First-principles data

According to r2SCAN+rVV10, the ligand transfer F* + SiHCl(CH3)2 → H* + SiFCl(CH3)2, which hands H to a top Zr atom (originally bonded to 6 F) on ZrF4(100) in the β phase (1.54 nm² slab cell) has a new hydrogen–zirconium bond length in the product of 1.83 Å.